DFT results

Q: What does PBEsol + Kubo-Greenwood give for randomly placed F atoms on Co sites in CoSi2 (Fm-3m) (5.8 per 100 lattice sites, or 17% of the Co sites, atoms at rest, averaged over directions) (remark: many defects may have changed form on relaxing; not fully relaxed)?
A: The residual electrical resistivity is 177 μΩ-cm and the ρ_res/c (c = defect concentration) is 31 μΩ cm per % of sites.

Q: What does HSE06 ΔSCF on r²SCAN+rVV10 geometries give for an F atom (in F5Ta; bonded to Ta; F-Ta 1.87 Å; one of 3 alike) of reacted TaF5 (turned into ClF5Ta (with Cl from the slab, on Si)) on Cl-terminated Si(100)-(2×1) (one Cl per dimer atom) (adsorbate coverage of 0.85 per nm²) (remark: not checked against measurements; other products may be lower)?
A: The F 1s binding energy shift with respect to the mean F bonded to Ta in the free TaF₅ molecule (5 atoms) is -2.41 eV.

Q: What does RPBE on r²SCAN geometries give for Cd solute in W₂C (No. 162) (rich limits from the elemental reference phases or the onset of spontaneous vacancy formation, neglecting secondary compound phases) (remark: the same calculation in r2SCAN missed its lab check)?
A: The W-rich equilibrium activation enthalpy of diffusion via V_W, with its most stable site as the zero of energy is 4.22 eV and the C-rich equilibrium activation enthalpy of diffusion via V_W, with its most stable site as the zero of energy is 4.17 eV.

Task: estimate the r²SCAN+rVV10 result for a free-standing (100) film of 6 cation layers cut from α-PbO2-type (Pbcn) GeO2 (indexed on a 4.3 × 5.3 × 4.8 Å cell, with 1 HF taken up on each face per 25 Å² cell) (remark: not checked against measurements; sensitive to the arrangement of H; the k-mesh can miss a band edge).
Answer: electron affinity from the bulk CBM, averaged over both surfaces 6.31 eV

Task: estimate the r²SCAN result for polar orthorhombic (Pca21) HfO₂ with Ag on 6.25% of the cation sites and compensating vacancies on 4.69% of the O sites (stress-free, one Hf₃₀Ag₂O₆₁ SQS, monodomain, 1 = long axis, 3 = polarization direction with fluorite as the nonpolar reference) (remark: not checked against measurements).
Answer: stiffness coefficient C44 72 GPa, stiffness coefficient C55 67 GPa and stiffness coefficient C66 94 GPa

Q: What does r²SCAN+rVV10 give for the etch step (*O)SiF3 + *Si-F → *O-*Si + SiF4(g), where the two that stay were already bonded before the step (SiF4 leaving, with a neighbour's F; once the site has reacted with 1 HF) on amorphous SiO₂ with a surface F coverage of 4.1 nm⁻² (Si center with bond distances of 1.56, 1.57 and 1.57 Å to F and 1.61 Å to O before reaction, 1.61 Å bond cleaved, 1.45 nm² simulation cell) (remark: one patch of a glass that a learned potential made; one site of one small amorphous model; the saddle covers only part of the step; the saddle may be that of another motion; the surface is metastable, as it has a lower form)?
A: The transition-state shift in the cell's outward dipole moment, referenced to the surface before the step is 0.44 e Å.

Q: What does B3LYP-D4/C-PCM with no outer waters give for aqueous [Ag(C3H4N2)2]⁺ (linear, singlet, ligand bound by 2 ring N, protonated at ring N ×2; ligand, in any protonation state: imidazole)?
A: The N-H bond distance (most positive H) is 1.019 Å, the E_ZPE is 384.2 kJ/mol and the CN_Ag is 2.

Q: What does PBEsol on r²SCAN geometries give for the recoil ejection of MoO from the surface of monolayer of MoS2, then modified (S replaced by 2 O: 2.9 per nm²) (outward normal kick, whole MoO moiety, anchored by 1 Mo-S and 3 Mo-O bonds, Mo 1.53 Å below the highest atom, 1.40 nm² cell, 0 K) (remark: not checked against measurements)?
A: The rigid separation energy of neutral MoO from the surface (no atoms relaxed) is 10.26 eV.

Task: estimate the r²SCAN result for GaAlAs₂ (space group P-4m2) in which Te replaces 1.56% of the As atoms (3.4×10²⁰ cm⁻³) (ordered alloy, periodic dopants in charge state q = 0, undoped lattice parameters from r2SCAN, w/o SOC) (remark: not checked against measurements).
Answer: dopant scattering strength for electrons 0.00 eV from the band edge at scattering vector 1.11 Å⁻¹, as rms matrix element times cell volume 17 eV Å³

Task: estimate the ωB97M-V/SMD//B3LYP-D4 result for the aqueous-phase reaction in which H₂O₂ oxidizes the Si-H bond of a SiH(GeH₃)(OH)-H cluster used to model SiGe (stepwise oxidation mechanism, 3 additional explicit waters, etchant concentration 1 mol/L) (remark: this method missed its lab check).
Answer: Gibbs free energy of activation ΔG‡ at 25 °C for the greatest climb from the reactants or any previously reached minimum 127.3 kJ/mol, log10 of the pseudo-first-order Eyring rate constant per bond in s⁻¹ at 25 °C and 1 mol/L etchant -9.5 and log10 of the dilute-limit bimolecular TST rate constant per bond in M⁻¹ s⁻¹ at 25 °C -9.5

Q: What does LAK on r²SCAN geometries give for a Zn atom (bonded to 4 O; 3.80 Å from the defect) at interstitial H (charge +1; as a hydroxyl; nearest metals Ga at 2.4 Å, Ga at 2.5 Å, Ga at 2.6 Å, Zn at 2.9 Å and Zn at 3.1 Å) in amorphous gallium zinc oxide with an atomic Ga:Zn ratio of 1:1 (remark: such values missed their lab check; a learned potential made the glass; includes a lasting rearrangement of the glass; the sign means little, as η is near 1)?
A: The ⁶⁷Zn quadrupole coupling constant (C_Q) is -12.9 MHz.

Q: What does HSE06 give for a vacancy on the Ga site near the interface of SiO₂ on both polar surfaces of Al₀.₂₅Ga₀.₇₅N (interface 1 (SiO₂ against metal-polar (0001) Al₀.₂₅Ga₀.₇₅N), 5.8 Å into Al₀.₂₅Ga₀.₇₅N, bonded to 4 N) (remark: one site in one model; the defect moves or rebonds away from this site; not converged with the cell's size; a broken-symmetry spin state; this method missed its lab check)?
A: The U_eff (q = +1) is -0.79 eV.

Task: estimate the DD-r²SCAN + one-dimensional multiphonon theory with HSE06 coupling result for the Si-Si pair (Si_Hf–Si_Hf) in monoclinic HfO₂ (total magnetic moment 1 μB for q = -1 and 0 μB for q = -2) (remark: one charge is never the lowest (negative U); such values missed their lab check badly, and real capture can be far faster).
Answer: electron capture cross section by direct multiphonon emission at 300 K for the defect in charge state -1 1.3e-16 cm²

Task: estimate the RPBE//rev-vdW-DF2 result for the reaction Ir(CH₂CHCH₂)* → Ir(CH₂CHCH)* + H* on Si-terminated IrSi(011) (axes b < a < c) precovered with 2.5 Cl per nm² (slab cell with a surface area of 1.57 nm²) (remark: the barrier may be too low, as DFT didn't follow the whole path).
Answer: transition-state energy relative to the adsorbed reactant 1.92 eV, reverse reaction barrier with respect to separately adsorbed products 1.06 eV and transition-state energy relative to that on the clean surface, both referenced to the gas phase 0.21 eV

Task: estimate the HSE06 result for the B-B pair (B_C–B_Si) in β-SiC (3C polytype, charge +1, spin 1/2, about Cs symmetry, nucleus: C with 4 Si at 1.87 to 1.89 Å, 3.1 Å from the atom with the most spin, mean of 2 alike) (remark: probably depends on the cell's size).
Answer: ¹³C hyperfine A-tensor eigenvalue closest to zero -0.50 MHz, intermediate-magnitude principal value of the ¹³C hyperfine tensor -0.85 MHz, principal ¹³C hyperfine coupling constant of largest magnitude 6.90 MHz and core-polarization contribution to the ¹³C isotropic hyperfine coupling constant -2.81 MHz

Q: What does HISS give for interstitial O near the SiO₂/Si(001) interface (d = 0.4 Å into Si from interface 1, 2-fold Si coordination for q = +2, 2-fold for q = -2) (remark: one site in one model; one charge is only metastable; includes a wider rearrangement of the stack; the defect moves or rebonds away from this site; its depth differs with its charge; the same calculation in HSE06 missed its lab check)?
A: The E(+2/+1) − EV, with EV of Si is -0.01 eV, the E(+2/0) − EV, with EV of Si is -1.28 eV and the E(+1/0) − EV, with EV of Si is -2.55 eV.